DFT results

Compound, Case, Method, Remark, Reaction barrier referenced to the separately adsorbed reactants [eV]
elementary step Si2H6* + Br* → SiH3SiH2* + HBr* on HfSi(210) with Si termination (b < c < a setting), -, rev-vdW-DF2, this method missed its lab check; an adsorbate has partly split, 1.71
hydrogen-assisted abstraction MoOCl3* + H* → MoOCl2* + HCl* on Mo(110) precovered with 10.7 H per nm², simulation cell of 1.12 nm² in the surface plane, RPBE//rev-vdW-DF2, "it may split as it lands; the barrier may be too high, as the path starts above the reactants' lowest state; the path's real top is probably higher; only an estimate, as no saddle converged", 1.62
elementary step cyclo[C(CH2CH2)CHCHCHCH]* + O* -> cyclo[C(CH2CH)CHCHCHCH]* + OH* on the Ir(100) surface, -, rev-vdW-DF2, this method missed its lab check; a lower minimum lies just before the saddle, 0.66
the reaction CHCHCHCHCHCH* + O* → CHCHCHCCHCH* + OH* on Rh(100), -, optB88-vdW//rev-vdW-DF2, the same calculation in rev-vdW-DF2 missed its lab check, 1.67
reaction Ru(C6H6)(chd)* + O* → Ru(C6H6)* + cyclo[CH(O)CH2CH2CHCHCH]* on Ru(10-15) precovered with 5.9 O per nm², "1.69 nm² cell, chd: 1,3-cyclohexadiene", r²SCAN+rVV10//rev-vdW-DF2, "the same calculation in rev-vdW-DF2 missed its lab check on clean surfaces' barriers; the layer rearranges into a higher form than its reference, and a lower one may exist; an adsorbate's ring lies on the surface, and has nearly left its metal; the barrier may be far too high, as the path may not begin at the reactant's lowest pose; the search may have missed a lower arrangement of the layer; the barrier may be too low, as DFT didn't follow the whole path; a lower path may have been missed; DFT didn't follow the whole path", 1.90
surface reaction Al(C2H5)3Br* + ZrBr3* → Al(C2H5)2Br* + Zr(C2H5)Br3* on an Al-terminated (110) slab of D0_23 ZrAl3, -, r²SCAN+rVV10//rev-vdW-DF2, the same calculation in rev-vdW-DF2 missed its lab check, 0.34